With r2SCAN ΔSCF on r2SCAN+rVV10 geometries, we obtain for a Ti atom (in C3H8O2Ti; bonded to 2 O, and to 2 O of the surface) of the adsorbed product of the step (O)2Ti(OiPr)2* + H2O → (O)2Ti(OH)(OiPr)* + iPrOH (earlier: Ti(OiPr)4 binds at O-H and loses OiPr as iPrOH, then the grafted group loses OiPr as iPrOH to another O-H) on hydroxylated anatase TiO2(001) surface (4.7 terminal OH/nm²) (0.78 nm⁻² coverage) (remark: its lab check passed, but had no case like this; the real surface's full reconstruction is left out; its calibration, in a metal, may not carry over; the product may have lower forms; less sure for a transition metal in a compound) an EB(Ti 2p3/2) (adsorbate-free surface E_vac = 0, calibrated to one experimental line) of 462.77 eV.